Calculated properties

Calculations on Sn4Ge3Pb2Si in R3m with DFT-HSE06 (remark: doubtful: the cell and its end members may not have kept one structure) yield a mixing energy relative to Sn₄Ge₃Si₃ and Sn₄Ge₃Pb₃ in the R3m structure of 57.47 meV/atom.